{"formula": "orthorhombic Bi2 Cs2 S5 Zn1", "sg": "Pnma", "xc": "r2SCAN+rVV10", "calculated density [g/cm^3]": 5.14, "decomposition energy ΔEd (compound minus competing phases) [meV atom⁻¹]": -13, "E_coh [eV per atom]": 3.33}
{"formula": "orthorhombic B4 Co1 Mo1", "sg": "Pmma", "xc": "r²SCAN", "calculated E_gap [eV]": 0.0}
{"formula": "tetragonal Ac1 K1 Nb2 O6", "sg": "P4/mmm", "xc": "r²SCAN", "ρph(300 K) along the most conductive axis [micro-ohm cm]": 22.63, "ratio of the resistivity along the least conductive direction to that along the most conductive": 1.07, "phonon-limited resistivity at 77 K from the Ziman formula (r2SCAN) [micro-ohm cm]": 2.30, "r2SCAN phonon-limited TCR at room temperature [% per K]": 0.435, "τ_Drude (300 K, r2SCAN) [fs]": 11.5, "intraband plasma energy at the r2SCAN level [eV]": 4.29}
{"formula": "cubic Li1 Pt1 Sn1", "sg": "F4̄3m", "xc": "r2SCAN, from the optical spectrum", "free-carrier plasma energy [eV]": 7.12}